Simulation summary

Formula & Space group & System & Method & Remark & Result & experimental value \\
\hline
ZrSSe & P2/m & sheet, 1 layer & HISS & - & ionization energy 6.81 eV & - \\
cubic WCr & Pm-3m & (110) face, film thickness 8.5 Å & hybrid DFT (HSE06) & - & density of states within about 0.2 eV of the Fermi energy 0.587 states/eV per atom & - \\
orthorhombic CsRbAuP & Ama2 & - & BLYP & - & calculated Eg 0.89 eV & - \\
orthorhombic CoAsO4 & Imma & Mo_As, 1 in every 4 substituted & hybrid DFT (HSE06) & - & calculated largest gap near EF 2.346 eV; calculated energy gap between occupied and unoccupied states 2.346 eV; total spin moment ms of the cell 1 μB; highest spin magnetic moment among all atomic sites 0.599 μB & - \\
monoclinic MgCdZn4O6 & Pm & v_O^0 (site 6 of 6), supercell size: 24 atoms, reference: pure elements & DFT-PBEsol & - & E_f 3.16 eV & - \\
monoclinic TiNb2C2 & C2/c & P_C, 1 in every 12 substituted & rev-vdW-DF2 & - & density of states within about 0.4 eV of the Fermi energy 0.539 states/eV per atom & - \\
monoclinic WSi2O6 & C2/c & Fe_W, 1 in every 4 substituted & B1WC & doubtful: a hybrid seldom loses a moment, so this one has probably kept a false state from its start & calculated largest gap near EF 0.806 eV; calculated energy gap between occupied and unoccupied states 0.806 eV; total spin moment ms of the cell 0.001 μB; highest spin magnetic moment among all atomic sites 0.045 μB & - \\
rhombohedral PtN2O2 & R-3m & Au_Pt, 1 in every 7 substituted & r²SCAN+rVV10 & - & total spin moment ms of the cell 1 μB; highest spin magnetic moment among all atomic sites 0.408 μB & - \\
cubic TaIrZn2 & F-43m & (110) face, film thickness 6.5 Å & r²SCAN+SOC & - & calculated Eg 0.00 eV & - \\
monoclinic arsenic triselenide & - & Cl_Se (site 1 of 3), 1 in every 24 substituted & optPBE-vdW & - & ΔE_sub 0.05 eV & - \\
Mn2Ga2Sn & P-3m1 & (0001) surface, 14.9 Å film & vdW-DF-C09 & - & workfunction 4.51 eV & - \\
cubic Ta3Mn & Pm-3n & W_Ta, 1 in every 24 substituted & DFT (r2SCAN) & - & ΔE_sub -0.04 eV & - \\
YPtAg & Cmcm & - & BEEF-vdW & doubtful: it includes the strain energy of another functional's geometry & formation energy -0.81 eV atom⁻¹ & - \\
monoclinic Ga4PAs2Sb & Pm & Sb_As^0 (site 1 of 2), simulation box of 32 atoms & hybrid DFT (HSE06) & - & calculated largest gap near EF 0.650 eV; calculated energy gap between occupied and unoccupied states 0.650 eV & - \\
rhombohedral lanthanum gallate & R-3c & Cd_Ga, 1 in every 6 substituted & DFT (r2SCAN) & - & lattice parameter along the a axis 5.601 Å; c-axis length 13.50 Å; average of the 6 shortest interatomic distances from the doping site 2.155 Å; change in average atomic volume 3.739 % & - \\
rhombohedral calcium iridate & R-3 & (0001) face, film thickness 19.4 Å & DFT-PBEsol & - & net magnetization 0.19 μB per atom & - \\
AlB2P2As & - & (100) film, ~9 Å thick, indexed on the ordered crystal's axes & DFT (LDA) & - & workfunction 5.10 eV & - \\
PdB23Si8 & Cm & - & hybrid DFT (HSE06) & - & calculated largest gap near EF 0.480 eV; calculated energy gap between occupied and unoccupied states 0.000 eV & - \\
triclinic Y6Pb3GeSi4 & P1 & - & DFT-PBEsol & - & formation energy -0.64 eV atom⁻¹ & - \\
rock-salt niobium carbide & Fm-3m & N_C, doped with 6.25% nitrogen & DFT-PBEsol & - & density of states within about 0.4 eV of the Fermi energy 0.354 states/eV per atom & - \\
delafossite copper aluminum oxide & R-3m & Re_Cu, 1 in every 16 substituted & TASK & - & total spin moment ms of the cell 4 μB; highest spin magnetic moment among all atomic sites 3.345 μB & - \\
tetragonal NiGe4 & P4/nbm & (101) face, film thickness 7.6 Å & DFT-PBEsol & - & specific surface energy 0.68 J m⁻² & - \\
trigonal CoAs2O6 & P-31m & (11-20) face, film thickness 9.6 Å & hybrid DFT (HSE06) & not the ground state & nearest-neighbor distance averaged over all atoms 1.795 Å; z_max − z_min of the slab's atomic positions 9.150 Å; separation of the closest pair of atoms 1.681 Å & - \\
orthorhombic TaTi3C4 & Cmmm & Hf_Ti (site 1 of 2), 1 in every 12 substituted & DFT-PBEsol & - & lattice parameter along the a axis 6.162 Å; b lattice parameter 8.707 Å; c-axis length 3.083 Å; average of the 6 shortest interatomic distances from the doping site 2.212 Å; change in average atomic volume 1.572 % & - \\
hexagonal lead telluride & P6_3/mmc & (11-20) face, film thickness 11.2 Å & DFT-PBEsol & - & workfunction 4.33 eV & PbTe (cubic, Fm-3m): work function 5 eV (298 K) \\
monoclinic SnGe4C & Cm & - & DFT (r2SCAN) & - & lattice parameter along the a axis 12.91 Å; b lattice parameter 11.47 Å; c-axis length 10.98 Å & - \\
Fe5B2Si & Fmmm & Ga substituting for Si, 1 in 4 & DFT (r2SCAN) & - & density of states within about 0.4 eV of the Fermi energy 0.546 states/eV per atom; spin polarization near the Fermi level -38.10 %; total spin moment ms of the cell 42.88 μB; highest spin magnetic moment among all atomic sites 2.490 μB & - \\
tetragonal MgVCo2 & P4/mmm & Va_V^0, supercell size: 32 atoms, reference: pure elements & DFT-PBEsol & - & E_f 2.62 eV & - \\
monoclinic Y2Al3Si2 & C2/m & (001) face, film thickness 6.4 Å & DFT (r2SCAN) & - & nearest-neighbor distance averaged over all atoms 2.698 Å; z_max − z_min of the slab's atomic positions 4.714 Å; separation of the closest pair of atoms 2.603 Å & - \\
monoclinic Pt2SSe2Te & Pm & v_Se^0 (site 1 of 4), supercell size: 24 atoms, reference: pure elements & rVV10 & - & E_f 1.85 eV & - \\
rhombohedral Nb6Ru7 & R-3m & (10-11) face, film thickness 4.4 Å & SevenNet-l3i5 (machine-learned potential) & - & specific surface energy 2.15 J m⁻² & - \\
tetragonal NbCo2Al3 & P4/mmm & (110) face, film thickness 4.0 Å & DFT-PBEsol & - & specific surface energy 2.24 J m⁻² & - \\